First-principles data

compound & symmetry & system & method & result \\
\hline
Sn2AsS & R-3m, rhombohedral & uniaxial ε_[11-20] = -3.6%, ε_⊥ = 0 & DFT-r2SCAN & density of states within about 0.2 eV of the Fermi level 0.432 states/eV per atom; mean Fermi velocity 7.486 10⁵ m/s; uniaxial stress, positive in tension -3.709 GPa \\
Nb3Co4Zn & R-3m & on the lattice of Cr3Co4Zn & DFT (LDA) & density of states within about 0.2 eV of the Fermi level 0.958 states/eV per atom \\
VAg & P4/nmm, tetragonal & at the lattice parameters of TiAg & DFT-r2SCAN & density of states within about 0.2 eV of the Fermi level 0.769 states/eV per atom; spin polarisation near the Fermi level 56.11 %; largest spin moment on one atom 1.007 μB \\
Si (silicon) & P-62m, hexagonal & - & DFT-r2SCAN & density of states within about 0.2 eV of the Fermi level 0.422 states/eV per atom \\